Sc substituting for Y in YZr4Ru5 in P4/mmm (1 in 4) was studied in r²SCAN, where its ΔE_sub equals -0.51 eV.

The point defect Hg_Zn in hexagonal Sc3Cu2Zn3 in P-62m, No. 189 (1 in every 9 substituted) was studied in r²SCAN, where its ΔE_sub equals -0.17 eV.

The point defect Bi_Se (site 3 of 4) in monoclinic Ta3RuSe8 in Cm, No. 8 (1 in every 16 substituted) was studied in PET-OMat-S (machine-learned potential) (remark: doubtful: it includes the strain energy of another functional's geometry), where its ΔE_sub equals 2.19 eV.

The point defect Bi_Si in tetragonal Hf3Si2 in P4/mbm, No. 127 (1 in every 12 substituted) was studied in r²SCAN, where its ΔE_sub equals 2.49 eV.

Within HSE, Al substituting for Ge (site 2 of 3) in TiGe3O8 in Pmmm (1 in 9) is found to have a ΔE_sub of -1.02 eV.

Within mBEEF, the point defect Sn_Ge in tetragonal FeAlGe in I4mm, No. 107 (1 in every 9 substituted) (remark: doubtful: it includes the strain energy of another functional's geometry) is found to have a ΔE_sub of 1.07 eV.

The point defect Sn_Sb in tetragonal Sr4Bi2Sb in I-42d, No. 122 (1 in every 4 substituted) was studied in r2SCAN+SOC, where its ΔE_sub equals 1.65 eV.

The point defect Ga_Zn (4-fold site) in orthorhombic SrAu2Zn2 in Cmme, No. 67 (1 in every 12 substituted) was studied in GGA-PBEsol, where its ΔE_sub equals -0.28 eV.

The point defect Co_Ni in tetragonal NiHfP2 in P4/nmm, No. 129 (1 in every 8 substituted) was studied in PET-OMat-S (machine-learned potential), where its ΔE_sub equals 0.15 eV.

Within AM05, the point defect Cu_Rh in tetragonal Rh2Pd in I4/mmm, No. 139 (1 in every 18 substituted) (remark: doubtful: it includes the strain energy of another functional's geometry) is found to have a ΔE_sub of 0.20 eV.

Within r2SCAN+SOC, Al substituting for Sn in La2Pt3Sn in P63/mmc (1 in 6) (remark: doubtful: it includes the strain energy of another functional's geometry) is found to have a ΔE_sub of -0.20 eV.

Within r2SCAN+SOC, the point defect Pb_Ag in tetragonal SrAg2GaGe in I4mm, No. 107 (1 in every 10 substituted) (remark: doubtful: it includes the strain energy of another functional's geometry) is found to have a ΔE_sub of 0.11 eV.

Within HSE, the point defect Sb_Si in tetragonal ordered MgSn0.5Si0.5N2 in I-4, No. 82 (biaxial ε∥ = -1.5% on (001), doping level 1/4) (remark: doubtful: it includes the strain energy of another functional's geometry) is found to have a ΔE_sub of 5.99 eV.

The point defect Sb_Si in orthorhombic ScCu2Si in Cmcm, No. 63 (1 in every 8 substituted) was studied in MACE-MPA-0 (machine-learned potential), where its ΔE_sub equals 0.69 eV.

The point defect Ca_Sr in tetragonal SrPdSn3 in I4mm, No. 107 (1 in every 5 substituted) was studied in optB88-vdW (remark: doubtful: it includes the strain energy of another functional's geometry), where its ΔE_sub equals 0.54 eV.

The point defect Sn_Ge in cubic Ti4Co7Ge6 in Im-3m, No. 229 (1 in every 12 substituted) was studied in PET-OMat-S (machine-learned potential), where its ΔE_sub equals 1.02 eV.

Within GGA-PBEsol, the point defect Cu_Au in tetragonal BaCa2Au2 in I4/mmm, No. 139 (1 in every 10 substituted) is found to have a ΔE_sub of 1.57 eV.

The point defect Bi_Pd in L12 FePd3 in Pm-3m, No. 221 (1 in every 24 substituted) was studied in HSE (remark: doubtful: it includes the strain energy of another functional's geometry), where its ΔE_sub equals -0.12 eV.

Within r²SCAN, Co substituting for Pt (site 4 of 5) in Pt5Cu3 in P1 (1 in 15) is found to have a ΔE_sub of 0.07 eV.

V substituting for Mo in beta-HfMo2O8 in C2/c (1 in 8) was studied in r²SCAN, where its ΔE_sub equals 1.08 eV.

Within r2SCAN+SOC, the point defect Sc_Ta in cubic Ta3Al2C in P4132, No. 213 (1 in every 12 substituted) is found to have a ΔE_sub of 0.13 eV.

The point defect Y_Lu in M'-lutetium orthotantalate (1 in every 4 substituted) was studied in r²SCAN, where its ΔE_sub equals -0.22 eV.

Sc substituting for Y in Y2Si2O7 in P21/m (1 in 8) was studied in r²SCAN (remark: doubtful: the cell isn't fully relaxed), where its ΔE_sub equals 0.88 eV.

The point defect Ta_Sc in cubic ScTiMn4 in F-43m, No. 216 (1 in every 4 substituted) was studied in MS0 (remark: doubtful: it includes the strain energy of another functional's geometry), where its ΔE_sub equals -0.37 eV.